Formula & Symmetry & Case & Method & Remark & Result \\
\hline
ruthenium aluminide (RuAl) & Pm-3m & interstitial C, most stable site, C next to 2 Al and 4 Ru & r2SCAN meta-GGA & rough, from a coarse k-mesh & relaxation volume 8.6 Å³ \\
H$_2$S adsorbate on Si(111) with a complete Si–Cl termination layer & - & coverage 0.87 per nm², intact & CCSD(T)-corrected RPA+rSE//r2SCAN+rVV10 & not checked against measurements & adsorption energy (negative if bound) -0.15 eV \\
wurtzite Al$_{0.67}$Sc$_{0.33}$N alloyed with In at 8.33% of the cation sites & - & stress-free, one quasi-random Al28Sc16In4N48 cell & r2SCAN meta-GGA & the same calculation in r2SCAN+rVV10 missed its lab check & electromechanical coupling kt² 17.1 % \\
Re2Al & I4/mmm & 0.2 at.% excess Al & r2SCAN + dilute-defect thermodynamics & this method missed its lab check on diffusion in compounds & effective activation energy at 300 °C of diffusion by the Al vacancy, formation plus migration (in the basal plane) 7.05 eV; effective activation energy at 300 °C of diffusion by the Al antisite-vacancy pair, formation plus migration (in the basal plane) 3.75 eV; effective activation energy at 300 °C of diffusion by the Re antisite-vacancy pair, formation plus migration (in the basal plane) 9.79 eV \\
N + Ti system (two neutral atoms in free space) & - & lowest electronic state found, head-on collision, by centre-of-mass energy & scalar-relativistic Hartree-Fock & not checked against measurements & distance of closest approach (at 3 eV) 1.290 Å; distance of closest approach (at 10 eV) 1.114 Å; distance of closest approach (at 30 eV) 0.933 Å; distance of closest approach (at 100 eV) 0.729 Å; distance of closest approach (at 300 eV) 0.545 Å; distance of closest approach (at 1000 eV) 0.3455 Å \\
gas-phase reaction Mg(iPrCp)2 → Mg(iPrCp) + iPrCp & - & - & a collision-limit estimate on PBE0-D3(BJ) & not checked against measurements & log10 of an upper bound on the high-pressure rate constant in s⁻¹ (200 °C) -14.3; log10 of an upper bound on the high-pressure rate constant in s⁻¹ (300 °C) -8.1; log10 of an upper bound on the high-pressure rate constant in s⁻¹ (400 °C) -3.7 \\
interstitial H in amorphous In-Ga-Zn oxide (In:Ga:Zn = 3:2:1) & - & 174-atom sample no. 1 & r2SCAN + transition-state theory & a learned potential made the glass; the activation energy is too high, to judge by measurements & log10 of the defect's diffusivity in cm²/s (charge +1, at 100 °C) -17.2; log10 of the defect's diffusivity in cm²/s (charge +1, at 200 °C) -13.8; log10 of the defect's diffusivity in cm²/s (charge +1, at 300 °C) -11.6; log10 of the defect's diffusivity in cm²/s (charge +1, at 400 °C) -10.0 \\
wurtzite gallium(III) nitride & P6$_3$mc & interstitial Fe, in its lowest form at each charge & DD-r2SCAN & not checked against measurements & relaxation volume (charge +3, Fermi level at the valence band top) 14.5 Å³; relaxation volume (charge +3, Fermi level at the conduction band bottom) 32.6 Å³; slope of the formation energy with tensile biaxial strain in the (001) plane (charge +3, Fermi level at the valence band top) -386 meV/%; slope of the formation energy with tensile strain under uniaxial stress along [100] (charge +3, Fermi level at the valence band top) -130 meV/% \\
a-SiO$_2$ with OH:Si = 1:6 (Si$_{36}$O$_{75}$H$_6$ cell) & - & reaction Si-O + H2 → Si-H + H-O of one molecule with one Si-O bond, at one 1.63 Å bond picked for a low transition state, with the attacked Si bonded to 4 O, and the leaving O to 2 Si at an angle of 138° to the bond, in the product & r2SCAN+rVV10 & the glass is a bond-switching model & Bader charge of the attacked Si 3.12 e; Bader charge of the leaving O -1.47 e; Bader charge of the molecule's attacking H -0.65 e; Bader charge of the transferred H 0.66 e \\
ionizing collision of an electron with a free CBr$_3$I molecule producing CBr$_2$I + Br⁺ + 2e & - & - & r2SCAN-D4//ωB97X-D3(BJ) & - & thermochemical threshold energy at 0 K 13.88 eV \\
TiN(001)–amorphous HfO$_2$–TiN(001) junction with O added at an areal density of 5.2 nm⁻² & - & O atom (bonded to 3 Hf at 1.99 to 2.15 Å; 4.1 Å into the amorphous HfO2 from the electrode's outer plane) in a stack & r2SCAN ΔSCF & atoms' shifts narrowly missed their lab check; one small model of the interface; the stack has a lower, rebuilt form; the oxide's binding energies are probably too high & core-level O 1s binding energy (from the Fermi level, calibrated to one measured line) 529.61 eV \\
the reaction PhEt* → cyclo[C(CH2CH2)CHCHCHCHCH]* + H* on Ru(10-15) & - & PhEt: ethylbenzene & harmonic transition-state theory on r2SCAN+rVV10//rev-vdW-DF2 & the same calculation in rev-vdW-DF2 missed its lab check on barriers & log10 of the forward rate constant in s⁻¹ (200 °C) 9.2; log10 of the forward rate constant in s⁻¹ (300 °C) 9.7; log10 of the forward rate constant in s⁻¹ (400 °C) 10.1; log10 of the backward rate constant in s⁻¹ (300 °C, per site at unit coverages) 5.9; log10 of the reaction probability per collision from the gas (300 °C) 0.0 \\
zinc(II) oxide (ZnO) & P6$_3$mc & I on O's site at the inversion domain boundary of the type IDB* on (10-10), charge +1 & PBEsol on r2SCAN geometries & not checked against measurements & segregation energy (on the site nearest the fault plane, negative if bound) -0.036 eV; segregation energy (on the lowest site near the fault, negative if bound) -0.061 eV \\
thermal ALD of Al3Sc on Al/Sc-terminated Al3Sc(111) from Sc(MeCp)3, then AlCl3, then H2 & - & doses: 10 Pa for 2 s then 100 Pa for 10 s then 100 Pa for 10 s, with 5 s purges & a mean-field microkinetic model on optB88-vdW//rev-vdW-DF2 (worse than guessing on published processes) & this model missed its lab check; growth from the precursor alone may be false; the precursor already loosens a ligand as it lands; the model has no sink for the precursor's carbon, so any that stays limits growth; saturation is unsure, as dense layers rebuild the surface; no growth of Al3Sc, with solid Sc2C3 favoured; that may be false, as this functional puts deposition too far uphill; not yet steady & net Al growth per cycle (200 °C) -0.048 atoms/nm²; net Sc growth per cycle (200 °C) 0.00 atoms/nm² \\
F-loss channel forming SiI⁻ in DEA to gaseous SiFI & - & - & r2SCAN-D4//ωB97X-D3(BJ) & not checked against measurements & thermochemical threshold energy at 0 K 4.42 eV \\
hydrogen-terminated silicon (100) (2×1, one hydrogen per dimer atom) compared to amorphous SiO$_2$ with 4.1 OH groups per square nanometer & - & initial uptake of bis(cyclopentadienyl)ruthenium with no inhibitor, precursor at 10 Pa & transition-state theory on HSE06-D3(BJ)//r2SCAN+rVV10 (no better than guessing on published processes) & r2SCAN+rVV10 missed its lab check on sticking probabilities; first steps on ideal surfaces, not a film's selectivity; one patch of a glass that a learned potential made; the slab has a lower form; this approach missed its lab check on selectivity & log10 of the uptake rate on H-terminated Si over that on SiO2 (150 °C) -1.2; log10 of the uptake rate on H-terminated Si over that on SiO2 (250 °C) -1.0; log10 of the uptake rate on H-terminated Si over that on SiO2 (350 °C) -1.2 \\
single S-for-Al substitution 2.2 Å under the mixed Al–Rh termination of RhAl(110) & - & - & BEEF-vdW on rescaled rev-vdW-DF2 geometries & the same calculation in rev-vdW-DF2 missed its lab check on pure metals & substitution energy (S taken from gaseous H2S minus H2, Al returned to solid Al) 3.22 eV; segregation energy (from the like site 4.3 Å deep, negative if this site is favored) -0.72 eV \\
amorphous In-Ga mixed oxide with a molar In-to-Ga ratio of 2:1 & - & O atom (bonded to 2 In and 1 Ga at 1.84 to 2.18 Å), defect-free, quenched sample 2 & r2SCAN with semicore states & such values missed their lab check; a learned potential made the glass & quadrupole coupling C_Q of ¹⁷O 5.76 MHz \\
RuSi & Pm-3m & cleavage on the (111) plane & r2SCAN meta-GGA & this method missed its lab check; leaves out plastic flow and lattice trapping & Griffith mode-I fracture toughness (lowest over the crack front's directions) 1.14 MPa m^0.5; Griffith mode-I fracture toughness (highest over the crack front's directions) 1.15 MPa m^0.5 \\
an isolated pair of neutral Se and Kr atoms & - & lowest electronic state found, relative to the separate atoms & scalar-relativistic MP2 & not checked against measurements & interaction energy (3.25 Å apart) 0.051 eV; interaction energy (3.5 Å apart) 0.002 eV \\
gaseous CCl3Br & - & name: bromotrichloromethane & ωB97M-V//ωB97X-D3(BJ) & - & change in the cation's energy on relaxing from the neutral's geometry (the cation is in loosely held pieces) -0.80 eV \\
vacuum-separated ZrO$_2$ (111) slab containing 5 cation layers and constructed from the monoclinic structure (space group P21/c) & - & with 1 H2O taken up on each face per 49 Å² cell & PBEsol on r2SCAN+rVV10 geometries & not checked against measurements & energy relative to the bulk monoclinic (P21/c) phase and free H2O at 0 K 238.6 meV per cation \\
amorphous indium gallium zinc oxide with an atomic ratio of In:Ga:Zn = 2:1:1 & - & In atom (bonded to 5 O and 1 H; to 6 O without the defect; 1.89 Å from the defect) at an O vacancy holding two H (charge 0; as two H on metals; the missing O was bonded to 1 In, 1 Ga and 1 Zn; nearest metals Zn at 1.5 Å, Ga at 2.0 Å, In at 2.2 Å, Ga at 2.8 Å and Zn at 3.7 Å) & r2SCAN meta-GGA & such values missed their lab check, which had only other elements; a learned potential made the glass & quadrupole coupling C_Q of ¹¹⁵In 165 MHz; field-gradient asymmetry η 0.85 \\
IGZO (InGaZnO$_4$) & P2/m & Pt substituting for Ga, Ga and Zn ordered in rows, charge 0, spin 1/2, about Cs symmetry, nucleus: Ga with 5 O at 1.91 to 2.02 Å, 3.14 Å from the atom with the most spin & r2SCAN on HSE06 geometries & - & quadrupole coupling eQVzz/h of ⁶⁹Ga 15.2 MHz; net spin on the atom (in its Voronoi cell) -0.002 electrons \\